[r²SCAN on HSE06 geometries] C (carbon) [Fd-3m], Si–vacancy pair (SiC–VC), charge +1, spin 1/2, about C2h symmetry, nucleus: C with 4 C at 1.54 to 1.56 Å, 1.54 Å from the atom with the most spin, mean of 2 alike (remark: in a test radical the isotropic part was over 25% off the all-electron value): isotropic ¹³C hyperfine coupling a = -6.54 MHz, axial ¹³C hyperfine coupling b (A∥ = a + 2b) = 0.89 MHz
[r²SCAN on HSE06 geometries] 4H-silicon carbide [P63mc], Ga–Mg defect pair (GaSi–MgSi), 4H polytype, charge -1, spin 1, on the hexagonal site of Si and the quasi-cubic site of Si, about C1 symmetry, nucleus: C with 3 Si at 1.82 to 1.84 Å and 1 Mg at 2.10 Å, 3.33 Å from the atom with the most spin (remark: the ground state is unsure; in a test radical the isotropic part was over 25% off the all-electron value): isotropic ¹³C hyperfine coupling a = 8.90 MHz, axial ¹³C hyperfine coupling b (A∥ = a + 2b) = 4.06 MHz